DFT (LDA) predicts that orthorhombic BiInS2Te (#44) (at a pressure of 1 GPa) has an electron band mass of 0.66 mₑ. DFT-r2SCAN gives tetragonal ordered Ti0.25Zr0.75O2 (#139) a unit-cell edge length a of 5.023 angstrom, a lattice parameter c of 10.04 angstrom, a calculated density of 5.894 g/cm³, a ⟨dNN⟩ of 2.145 angstrom, a min. Ti–1NN distance of 2.130 angstrom and a first-shell Ti bond distance (max.) of 2.130 angstrom. Measurements on CSi (F-43m) find a band gap of 2.39 eV (3C, 298 K). vdW-DF-C09 predicts that 3C-CSi (#216) has a calculated bandgap energy of 1.32 eV. SCAN predicts that cerussite (CO3Pb) (same cell size and shape as CaCO3) has a directional harmonic mean hole mass ⟨1/mh*⟩⁻¹ of 0.732 mₑ. DFT-r2SCAN predicts that tetragonal Ga2MgSc2 (#127) (+0.5% biaxial strain parallel to (001)) has a near-Fermi-level density of states (DOS, window half-width ≈ 0.2 eV) of 0.632 states/eV per atom. DFT-PBEsol predicts that Ba2ZrTiO6 (P4/mmm) (+1.5% uniaxial strain along [110]) has an avg. transverse strain εT of -0.354 %. DFT-PBEsol gives trigonal ordered Al0.5Ga0.5N (#156) a compression modulus of 195 GPa. DFT (LDA) gives tetragonal Al2NiPt (#123) (applied [010]–[001] shear of +3.38%) a near-Fermi-level density of states (DOS, window half-width ≈ 0.2 eV) of 0.379 states/eV per atom and a mean magnitude of the group velocity on the Fermi surface of 7.623 10⁵ m/s. DFT-PBEsol gives orthorhombic Al2TaTi (#65) (remark: without LO-TO splitting) a maximum zone-center phonon frequency (no LO-TO splitting) of 337 1/cm. DFT-PBEsol gives rhombohedral Ag4GaSiV2 (#166) (remark: doubtful: it includes the strain energy of another functional's geometry) an enthalpy of formation of 0.33 eV/atom. mBJ predicts that orthorhombic CdO4SnZn2 (#44) has an electron band mass of 0.71 mₑ. PET-OMat-S (machine-learned potential) predicts that orthorhombic Ga2GdNi (#65) has an enthalpy of formation of -0.63 eV/atom. RPBE+D3 predicts that Si3As4 (P31c) has a calculated bandgap energy of 0.30 eV. r2SCAN+rVV10 gives rhombohedral ordered In0.5Ga2.5P2 (#160) (remark: doubtful: it includes the strain energy of another functional's geometry) an enthalpy of formation of -0.35 eV/atom. DFT-PBE predicts that Ti4InAlO2 (P-6m2) (-0.8% biaxial strain in the (10-10) plane) has an average volume per atom of 13.6 Å3/atom. DFT-PBEsol predicts that tetragonal AlGaIn2P4 (#82) (+2% biaxial strain parallel to (100)) has a lattice parameter c of 11.50 angstrom, a calculated density of 4.053 g/cm³, a ⟨dNN⟩ of 2.424 angstrom, a min. Ga–1NN distance of 2.379 angstrom, a first-shell Ga bond distance (max.) of 2.381 angstrom and an εzz (z normal to the (100) plane) of -2.112 %. SCAN gives monoclinic O4TaV (#4) (remark: doubtful: it includes the strain energy of another functional's geometry) an enthalpy of formation of -2.93 eV/atom. DFT-r2SCAN predicts that trigonal GaH6LiPd (#163) has a near-Fermi-level density of states (DOS, window half-width ≈ 0.4 eV) of 0.128 states/eV per atom. DFT-PBE predicts that CaMgSeTe (R3m) has a directional harmonic mean hole mass ⟨1/mh*⟩⁻¹ of 0.380 mₑ, a shear modulus (VRH average) of 26.86 GPa, a Young's modulus (Voigt–Reuss–Hill average) of 67.57 GPa, a C11 of 79.83 GPa and a C12 of 29.77 GPa. SevenNet-l3i5+D3(BJ) (machine-learned potential) predicts that rhombohedral I2NaO8Rb (#166) has a lowest optical phonon frequency at Γ (imaginary shown as negative) of 45.50 1/cm. DFT-PBEsol gives MoCrSb4 (P2/m) (-0.5% biaxial strain in the (001) plane) a net magnetization of 0.00 μB per atom. DFT (LDA) gives orthorhombic CdSeTeZn (#25) (-1% biaxial strain parallel to (001)) (remark: without LO-TO splitting) a maximum zone-center phonon frequency (no LO-TO splitting) of 195 1/cm. r2SCAN+rVV10 gives monoclinic ordered Hf0.25Ti0.75Si (#6) (remark: doubtful: it includes the strain energy of another functional's geometry) an enthalpy of formation of -0.81 eV/atom. DFT-PBEsol predicts that monoclinic N2OZr2 (#11) (+3% biaxial strain parallel to (001)) has a calculated bandgap energy of 1.14 eV.